DFT results

Y3MgZn2 in P4/mmm by r2SCAN → real part ε<sub>1</sub> of the complex permittivity for 633 nm light -1.9, imaginary relative permittivity (2nk) at 633 nm 18
Mg<sub>4</sub>Zn in I4/m, #87 by r2SCAN → real part ε<sub>1</sub> of the complex permittivity for 633 nm light -33, imaginary relative permittivity (2nk) at 633 nm 11
Nb<sub>2</sub>PtAl<sub>3</sub> in P6<sub>3</sub>/mmc, #194 by r2SCAN → real part ε<sub>1</sub> of the complex permittivity for 633 nm light 4.3, imaginary relative permittivity (2nk) at 633 nm 20
Mg<sub>3</sub>Pd<sub>4</sub>In in I4/mmm, #139 by r2SCAN → real part ε<sub>1</sub> of the complex permittivity for 633 nm light -8.3, imaginary relative permittivity (2nk) at 633 nm 5.7
Mg<sub>5</sub>IrPt<sub>4</sub> in P4/mmm, #123 by r2SCAN → real part ε<sub>1</sub> of the complex permittivity for 633 nm light -13, imaginary relative permittivity (2nk) at 633 nm 17
La6NiRhIr2 in R3 by r2SCAN → real part ε<sub>1</sub> of the complex permittivity for 633 nm light 3.3, imaginary relative permittivity (2nk) at 633 nm 16
La<sub>5</sub>Sb<sub>2</sub>AsN in P4/mmm, #123 by r2SCAN+rVV10 → real part ε<sub>1</sub> of the complex permittivity for 633 nm light 8.7, imaginary relative permittivity (2nk) at 633 nm 6.4
PaMnFeP<sub>2</sub> in I-4m2, #119 by r2SCAN → real part ε<sub>1</sub> of the complex permittivity for 633 nm light 11, imaginary relative permittivity (2nk) at 633 nm 26
Zr2Ni2Cu in Immm by r2SCAN → real part ε<sub>1</sub> of the complex permittivity for 633 nm light -2.9, imaginary relative permittivity (2nk) at 633 nm 23
Sr3Au2Ge4 in C2/m by r2SCAN → real part ε<sub>1</sub> of the complex permittivity for 633 nm light 3.6, imaginary relative permittivity (2nk) at 633 nm 14
Ti<sub>4</sub>CuC<sub>3</sub> in P6<sub>3</sub>/mmc, #194 by r2SCAN → real part ε<sub>1</sub> of the complex permittivity for 633 nm light 3.4, imaginary relative permittivity (2nk) at 633 nm 19
Zr3NiIr2ZnIn2 in Amm2 by r2SCAN → real part ε<sub>1</sub> of the complex permittivity for 633 nm light 5.5, imaginary relative permittivity (2nk) at 633 nm 24
Sc<sub>12</sub>Ni<sub>6</sub>Te in Im-3, #204 by r2SCAN → real part ε<sub>1</sub> of the complex permittivity for 633 nm light 5.0, imaginary relative permittivity (2nk) at 633 nm 20
Ba3In2Sn2 in C2/m by r2SCAN → real part ε<sub>1</sub> of the complex permittivity for 633 nm light 7.8, imaginary relative permittivity (2nk) at 633 nm 13
Sc<sub>3</sub>RhAl<sub>3</sub>Si<sub>2</sub> in P-62m, #189 by r2SCAN → real part ε<sub>1</sub> of the complex permittivity for 633 nm light 10, imaginary relative permittivity (2nk) at 633 nm 22
SrIr<sub>2</sub>Al<sub>9</sub> in P6/mmm, #191 by r2SCAN → real part ε<sub>1</sub> of the complex permittivity for 633 nm light 20, imaginary relative permittivity (2nk) at 633 nm 28
Ca6In2NF in Fm-3m by r2SCAN → real part ε<sub>1</sub> of the complex permittivity for 633 nm light 6.5, imaginary relative permittivity (2nk) at 633 nm 6.4
LaAgIn<sub>6</sub> in P4/mmm, #123 by r2SCAN → real part ε<sub>1</sub> of the complex permittivity for 633 nm light -4.6, imaginary relative permittivity (2nk) at 633 nm 29
NbSn<sub>3</sub> in Imm2, #44 by r2SCAN → real part ε<sub>1</sub> of the complex permittivity for 633 nm light 14, imaginary relative permittivity (2nk) at 633 nm 30
Nb<sub>4</sub>AuZnC<sub>2</sub> in P-6m2, #187 by r2SCAN → real part ε<sub>1</sub> of the complex permittivity for 633 nm light 4.2, imaginary relative permittivity (2nk) at 633 nm 21
Sc<sub>3</sub>Rh<sub>7</sub>P<sub>4</sub> in C2/m, #12 by r2SCAN → real part ε<sub>1</sub> of the complex permittivity for 633 nm light 6.0, imaginary relative permittivity (2nk) at 633 nm 23
PdAg<sub>6</sub>Au<sub>2</sub> in C2/m, #12 by r2SCAN → real part ε<sub>1</sub> of the complex permittivity for 633 nm light -12, imaginary relative permittivity (2nk) at 633 nm 7.0
Mg<sub>2</sub>Ga<sub>5</sub> in I4/mmm, #139 by r2SCAN → real part ε<sub>1</sub> of the complex permittivity for 633 nm light 6.9, imaginary relative permittivity (2nk) at 633 nm 48
BaCaGa<sub>2</sub>Si<sub>2</sub> in P6<sub>3</sub>/mmc, #194 by r2SCAN → real part ε<sub>1</sub> of the complex permittivity for 633 nm light 14, imaginary relative permittivity (2nk) at 633 nm 12
MoSb<sub>2</sub>S in C2/m, #12 by r2SCAN → real part ε<sub>1</sub> of the complex permittivity for 633 nm light 14, imaginary relative permittivity (2nk) at 633 nm 16
Ti<sub>2</sub>Rh<sub>6</sub>B in Fm-3m, #225 by r2SCAN → real part ε<sub>1</sub> of the complex permittivity for 633 nm light 21, imaginary relative permittivity (2nk) at 633 nm 39
YIrSi<sub>3</sub> in I4mm, #107 by r2SCAN → real part ε<sub>1</sub> of the complex permittivity for 633 nm light 0.70, imaginary relative permittivity (2nk) at 633 nm 25
MgGa<sub>9</sub>Al<sub>2</sub> in P4/mmm, #123 by r2SCAN → real part ε<sub>1</sub> of the complex permittivity for 633 nm light -59, imaginary relative permittivity (2nk) at 633 nm 18
TiTaCuAu in P4mm by r2SCAN → real part ε<sub>1</sub> of the complex permittivity for 633 nm light 13, imaginary relative permittivity (2nk) at 633 nm 29
Ba<sub>2</sub>PdGa<sub>3</sub> in Fmmm, #69 by r2SCAN → real part ε<sub>1</sub> of the complex permittivity for 633 nm light -8.2, imaginary relative permittivity (2nk) at 633 nm 10
CaCuAl3 in Pnma by r2SCAN → real part ε<sub>1</sub> of the complex permittivity for 633 nm light 0.85, imaginary relative permittivity (2nk) at 633 nm 32
CaTa<sub>2</sub>Ru<sub>3</sub> in P4/mmm, #123 by r2SCAN → real part ε<sub>1</sub> of the complex permittivity for 633 nm light 11, imaginary relative permittivity (2nk) at 633 nm 23